Computed values

* Sr3SeTe2 (space group P-3m1, no. 164), neutral Se-site vacancy, 24-atom cell: r2SCAN meta-GGA average displacement of first-nearest-neighbor atoms away from the defect site 0.009 angstrom, largest displacement of a host atom 0.011 angstrom
* Ga6P4AsSb (space group Pm), neutral Sb-on-Ga antisite (site 4 of 6), 24-atom cell: r2SCAN meta-GGA average displacement of first-nearest-neighbor atoms away from the defect site 0.176 angstrom, largest displacement of a host atom 0.411 angstrom
* InGa6P7 (space group R3, no. 146), neutral Ga-site vacancy (site 2 of 2), 28-atom cell: r2SCAN meta-GGA average displacement of first-nearest-neighbor atoms away from the defect site -0.044 angstrom, largest displacement of a host atom 0.179 angstrom
* Hg2Zn4SeTe5 (space group P3m1), neutral Zn-on-Hg antisite (next to 3 Se and 1 Te), 48-atom cell: HSE06 hybrid DFT average displacement of first-nearest-neighbor atoms away from the defect site -0.139 angstrom, largest displacement of a host atom 0.164 angstrom
* Sr2La4Sn3O2 (space group I4/mmm, no. 139), neutral Sr-on-La antisite defect, 33-atom cell: r2SCAN meta-GGA average displacement of first-nearest-neighbor atoms away from the defect site 0.095 angstrom, largest displacement of a host atom 0.096 angstrom
* W3GeSi5 (space group Fmm2), neutral Ge-on-Si antisite (next to 5 Si and 5 W), 27-atom cell: r2SCAN meta-GGA average displacement of first-nearest-neighbor atoms away from the defect site 0.022 angstrom, largest displacement of a host atom 0.030 angstrom
* MgPtPdAg (space group Pmmm), neutral Mg-on-Pt antisite, 32-atom cell: r2SCAN meta-GGA average displacement of first-nearest-neighbor atoms away from the defect site 0.024 angstrom, largest displacement of a host atom 0.139 angstrom
* Sn2SSe (space group R3m, no. 160), neutral S-on-Se antisite defect, 28-atom cell: rVV10 average displacement of first-nearest-neighbor atoms away from the defect site -0.062 angstrom, largest displacement of a host atom 0.064 angstrom
* Mn6Ge2P (space group P-62m), neutral Mn-on-Ge antisite, 27-atom cell: r2SCAN meta-GGA average displacement of first-nearest-neighbor atoms away from the defect site 0.057 angstrom, largest displacement of a host atom 0.172 angstrom
* Sr2Bi2O5 (space group P21/c, no. 14), neutral Bi-on-Sr antisite defect, 36-atom cell: r2SCAN meta-GGA average displacement of first-nearest-neighbor atoms away from the defect site -0.127 angstrom, largest displacement of a host atom 0.352 angstrom
* K2TiWN4 (space group I-4, no. 82), neutral K-site vacancy (site 1 of 2), 40-atom cell: r2SCAN meta-GGA average displacement of first-nearest-neighbor atoms away from the defect site 0.057 angstrom, largest displacement of a host atom 0.502 angstrom
* BaPt4In (space group F-43m, no. 216), neutral Ba-site vacancy, 24-atom cell: r2SCAN meta-GGA average displacement of first-nearest-neighbor atoms away from the defect site -0.247 angstrom, largest displacement of a host atom 0.900 angstrom